Simulation summary

SrTaIr (P4/nmm), (100) surface, 4.5 Å film by PBEsol -> work function 2.58 eV
Mn4Ti6ZrHf (I4/mmm) by BEEF-vdW -> formation energy -0.16 eV/atom
Ge7Si2C3 (Cm), neutral missing C atom (site 2 of 3), 36-atom host supercell by r2SCAN -> mean outward shift of the defect site's first shell of neighbours -0.010 Å, largest shift of a host atom 0.162 Å
CuNiCo (P4mm) by PBEsol -> volume 10.7 Å³/atom
LaLiGe2 (Pnma), (001) surface, slab thickness = 5.4 Å by r2SCAN -> ionization potential 3.28 eV
BeGePAs (Cc), substitutional Si on the P site, sublattice concentration 1/8 by r2SCAN -> lattice constant a 7.511 Å, lattice constant b 7.457 Å, lattice constant c 6.526 Å, mean distance from the doped site to its 4 nearest neighbours 2.313 Å, change in volume per atom 0.503 %
ScMg7 (I4/mmm), neutral missing Sc atom, 72-atom host supercell by LDA -> density of states within about 0.4 eV of the Fermi level 0.576 states/eV per atom
Mo7W5 (C2/m), (100) surface, slab thickness = 13.3 Å by EAM (force field) -> surface energy 2.40 J/m2